| crystal | space group | case | theory | remark | result |
|---|---|---|---|---|---|
| ordered W0.5Mo0.5S1.75Te0.25 | Pm, #6 | Fe-for-Mo substitution (next to 5 S and 1 Te), 1 in 4 | HSE06+D3(BJ) | doubtful: the cell isn't fully relaxed | calculated gap between the highest occupied and lowest unoccupied levels 0.000 eV; M_tot per cell 2.5 Bohr magnetons; largest local magnetic moment (spin contribution) 3.246 Bohr magnetons |
| ordered GaP0.75Sb0.25 | Amm2, #38 | Ge-for-P substitution (site 1 of 2), 8.33% Ge | PBEsol+D3(BJ) | - | calculated gap between the highest occupied and lowest unoccupied levels 0.000 eV |
| GeSb2S4 | R3m, #160 | - | HSE06@PBE | - | calculated gap between the highest occupied and lowest unoccupied levels 0.139 eV |
| ZrPtS3Te | P3m1, #156 | vanadium-for-Pt substitution, 1 in 4 | HSE06 | - | calculated gap between the highest occupied and lowest unoccupied levels 0.000 eV; M_tot per cell 1 Bohr magnetons; largest local magnetic moment (spin contribution) 1.738 Bohr magnetons |